According to r2SCAN, GdMg4CuAg4 (space group P4/m) has a density of 6.60 g cm⁻³, an energy above the convex hull of competing phases of 71 meV per atom, a cohesive energy of 2.77 eV per atom and a N(E_F) of 0.37 per eV per atom. According to PBE, Ta2MnCo4Ir (space group P4/mmm) has a density of 13.69 g cm⁻³, an energy above the convex hull of competing phases of 36 meV per atom, a cohesive energy of 6.22 eV per atom and a N(E_F) of 0.76 per eV per atom. According to r2SCAN+rVV10, K₂GeBr₆ (space group Fm3̄m) has a density of 3.88 g cm⁻³, an energy above the convex hull of competing phases of 39 meV per atom and a cohesive energy of 2.86 eV per atom. At the PBE level, Li3As (space group P6/mmm) shows a density of 1.83 g cm⁻³ and a cohesive energy of 2.56 eV per atom. Measurements on Li3As (hexagonal, P63/mmc) find a density of 2.42 g/cm³ (calculated from crystal structure). At the r2SCAN+rVV10 level, N₄Te₃ (space group Fm3̄m) shows a density of 5.06 g cm⁻³, an energy above the convex hull of competing phases of 1069 meV per atom and a cohesive energy of 2.77 eV per atom. According to r2SCAN, Ba(N₃)Cl (space group P2₁/m) has a density of 3.67 g cm⁻³, an energy above the convex hull of competing phases of 15 meV per atom and a cohesive energy of 4.62 eV per atom. According to r2SCAN, intermetallic Li₂Ba₂Cd₁₅ (space group R3̄m) has a density of 7.17 g cm⁻³, an energy above the convex hull of competing phases of 11 meV per atom, a cohesive energy of 1.46 eV per atom and a N(E_F) of 0.37 per eV per atom. At the r2SCAN+U level, CoVO(PO4) (space group C2/c) shows a density of 4.15 g cm⁻³ and an energy above the convex hull of competing phases of 1 meV per atom.